First-principles data

formula; space group; system; functional; remark; result
Zr(NEtMe)4 adsorbed on bare GaAs(110); -; adsorbed without dissociation, 0.55/nm²; rev-vdW-DF2//r2SCAN+rVV10; the same calculation in r2SCAN+rVV10 missed its lab check; E_ads (negative for stable adsorption) -1.55 eV
single V atom adsorbed on Pt(100); -; -; RPBE; "the same calculation in r2SCAN+rVV10 missed its lab check on metal adatoms; functionals disagree on its spin"; adatom adsorption energy, E_ads = E(slab+atom) − E(slab) − E(atom) -5.846 eV
amorphous Ga-Zn-O with Ga:Zn = 1:2; -; "O atom (neighbours Zn at 1.93 Å (which has 4 O), Zn at 1.98 Å (4 O), Zn at 2.00 Å (4 O), Zn at 2.02 Å (4 O); 3.18 Å from the defect) at an O vacancy (charge +1; the missing O was bonded to 1 Ga and 2 Zn; nearest metals Ga at 1.6 Å, Zn at 1.9 Å, Zn at 2.1 Å, Ga at 2.9 Å and Zn at 3.4 Å)"; r2SCAN; "a learned potential made the glass; this form is never the stable one in HSE06"; "spin-up minus spin-down s-electron count in the atomic PAW sphere 0.003 electrons; p-orbital spin population in the atom's PAW sphere 0.046 electrons"
CH₃CH(CH₃)OH* → CH₃CH(CH₃)O* + H* on Ru(0001) already carrying 9.8 × 10¹⁴ O adatoms/cm²; -; surface cell area 1.02 nm²; RPBE//rev-vdW-DF2; any barrier to entering the layer is left out; ETS − E(gas-phase reactant) 1.12 eV
rutile SnO2; P42/mnm; Mo on Sn's site, charge +1, spin 1/2, about D2h symmetry, nucleus: Mo with 6 O at 1.94 to 1.99 Å, part of the defect and with the most spin; r2SCAN on HSE06 geometries; "not checked against measurements; the sign means little, as η is near 1"; quadrupole coupling constant e²qQ/h of ⁹⁵Mo -4.55 MHz
reaction TiCpCl3* → Ti(cyclo[CCHCHCHCH])Cl3* + H* on Al-terminated γ-TiAl(110) precovered with 6.6 H per nm²; -; surface cell area 1.37 nm²; optB88-vdW//rev-vdW-DF2; "the same calculation in rev-vdW-DF2 missed its lab check on clean surfaces' barriers; the layer rearranges into a lower form than its reference; the layer has a lower arrangement that the search missed; counts from the reactant's rearranged layer; the top may be too high, as its layer is in a higher form than the reactant's"; Ea from the adsorbed reactant 1.34 eV
a free-standing (001) film of 8 cation layers cut from tetragonal (P42/nmc) Hf0.5Zr0.5O2; -; indexed on a 3.6 × 3.6 × 5.2 Å cell, Hf and Zr in alternate planes, with 2 × (O replaced by 2 F) on each face per 26 Å² cell; r2SCAN+rVV10; "not checked against measurements; it may have no barrier to the lower form; only metastable"; "average cation Bader charge in cation layer 1 (counted from the surface with the higher vacuum level) 2.71 e; average cation Bader charge in cation layer 2 (counted from the surface with the higher vacuum level) 2.69 e; average cation Bader charge in cation layer 3 (counted from the surface with the higher vacuum level) 2.68 e; average cation Bader charge in cation layer 4 (counted from the surface with the higher vacuum level) 2.68 e; average cation Bader charge in cation layer 5 (counted from the surface with the higher vacuum level) 2.68 e; average cation Bader charge in cation layer 6 (counted from the surface with the higher vacuum level) 2.68 e"
MoI₄* → MoI₃* + I* over Si-terminated Mo₃Si(110) in the presence of 3.7 N(CH₃)₂ per nm²; -; surface cell area 1.35 nm²; harmonic transition-state theory on rev-vdW-DF2; "this method missed its lab check on clean surfaces' barriers; the barrier may be too high, as the path starts above the reactants' lowest state; the layer rearranges into a higher form than its reference, and a lower one may exist; the search may have missed a lower arrangement of the layer; any barrier to entering the layer is left out; may be too fast, as any rise to the separated fragments isn't counted"; log10(sr) at 300 °C, with sr the reactive sticking coefficient without blocking by the layer -1.7
reaction Cu(CH3)* → Cu* + CH3* on Al/Cu-terminated θ-CuAl2(101); -; -; r2SCAN+rVV10//rev-vdW-DF2; the same calculation in rev-vdW-DF2 missed its lab check; Ea from the adsorbed reactant 0.07 eV
excess argon atom in a-Ru₅₀Ta₅₀; -; in one cell, at the highest saddle of the easiest endless path, with nearby atoms Ru 2.32, Ta 2.34, Ru 2.39, Ta 2.70 Å away; r2SCAN; a learned potential made the glass; "net Bader charge of the argon atom -0.27 e; approximate partial atomic volume of argon 25.4 Å³; Δr_max over all host atoms (found for Ru) 1.53 angstrom"
α-cristobalite SiO₂(101) with a single-silanol density of 4.9 nm⁻²; -; "band of the twist of CH2 bonded to C and N (mixed with the rock of CH3 bonded to C; wag of CH2 bonded to C and N; 6 modes per cell) at the reacting site after the step O-H* + Hf(NEt2)4 → O-Hf(NEt2)3* + HNEt2, cell area 1.6 nm²"; PBEsol; "not checked against measurements; the product may have lower forms"; per-cell infrared absorption intensity for light polarized normal to the surface 5.6 km/mol
amorphous In-Ga-O with In:Ga = 1:2; -; "O atom (bonded to 1 In and 2 Ga; 3.00 Å from the defect) at interstitial H (charge -1; as a hydroxyl; nearest metals Ga at 2.5 Å, In at 2.7 Å, Ga at 2.8 Å, Ga at 3.0 Å and In at 3.1 Å)"; HSE06 on r2SCAN geometries; "such values missed their lab check; a learned potential made the glass; metals trap two of the electrons, and in HSE06 such forms are almost never as stable as charge +1"; ¹⁷O NMR quadrupolar coupling parameter C_Q 5.48 MHz